First-principles data

| Formula | Theory | Remark | Result |
|---|---|---|---|
| rhombohedral rhodium trifluoride (01-12) with a cubic lithium chloride (100) overlayer | r2SCAN+rVV10 | - | separation work 1.16 J/m2; minimum distance across the interface d_min 1.93 Å; interfacial dipole -0.971 eV |
| trigonal lanthanum oxyselenide (01-11) with a cubic niobium iron antimonide (110) overlayer | r2SCAN+rVV10 | - | separation work 1.28 J/m2; minimum distance across the interface d_min 1.97 Å; interfacial dipole 0.837 eV |
| cubic yttrium platinum antimonide (110) with a cubic potassium bromide (110) overlayer, lattice match 3 | r2SCAN+rVV10 | - | separation work 0.479 J/m2; minimum distance across the interface d_min 2.96 Å; interfacial dipole -1.58 eV |
| cubic tin telluride (110) with a cubic rubidium sulfide (110) overlayer | r2SCAN+rVV10 | - | separation work 0.474 J/m2; minimum distance across the interface d_min 2.51 Å; interfacial dipole -1.81 eV |
| monoclinic lanthanum tantalate (001) with a cubic zinc selenide (110) overlayer, lattice match 2 | r2SCAN+rVV10 | - | separation work 0.848 J/m2; minimum distance across the interface d_min 1.94 Å; interfacial dipole 1.89 eV |
| rhombohedral molybdenum disulfide (0001) with a trigonal magnesium iodide (0001) overlayer | r2SCAN+rVV10 | - | separation work 0.226 J/m2; minimum distance across the interface d_min 3.71 Å; interfacial dipole -0.135 eV |
| Fm-3m LiF(100) on P3121 BaZnO2(10-10) | r2SCAN+rVV10 | - | separation work 0.591 J/m2; minimum distance across the interface d_min 1.96 Å; interfacial dipole -0.463 eV |
| Fm-3m Cu(100) on Pnma GdAlO3(100) | r2SCAN+rVV10 | this method failed a lab check: work of separation | separation work 1.31 J/m2 |
| tungsten(111) [Im-3m] with a cubic gold(111) overlayer | r2SCAN+rVV10 | - | separation work 3.59 J/m2; minimum distance across the interface d_min 2.71 Å; contact potential difference Φ(film) − Φ(substrate) 0.984 eV |
| tetragonal cadmium germanium arsenide (101) with a cubic lithium iodide (110) overlayer | r2SCAN+rVV10 | - | separation work 0.366 J/m2; minimum distance across the interface d_min 2.71 Å; interfacial dipole 0.00602 eV |
| tetragonal CdZnTe2(112) [zincblende (110)] with a cubic aluminum antimonide (110) overlayer | r2SCAN+rVV10 | - | separation work 1.13 J/m2; minimum distance across the interface d_min 2.62 Å; interfacial dipole 0.103 eV |
| tetragonal copper aluminum ditelluride (001) with a cubic titanium nitride (100) overlayer | r2SCAN+rVV10 | this method failed a lab check: work of separation | separation work 0.481 J/m2 |
| P63/mmc Ti3AlC2(0001) on F-43m GaAs(111)A, fit 2 | r2SCAN+rVV10 | this method failed a lab check: work of separation | separation work 2.94 J/m2 |
| P21/m ZrS3(001) on P6/mmm Li3N(10-10) | r2SCAN+rVV10 | - | separation work 0.524 J/m2; minimum distance across the interface d_min 2.49 Å; interfacial dipole 2.07 eV |
| Fm-3m NaCl(100) on R3m BaTiO3(11-20) | r2SCAN+rVV10 | - | separation work 0.530 J/m2; minimum distance across the interface d_min 2.27 Å; interfacial dipole -0.0166 eV |
| cubic strontium sulfide (100) with an orthorhombic zirconium digermanide (010) overlayer | r2SCAN+rVV10 | this method failed a lab check: work of separation | separation work 0.847 J/m2 |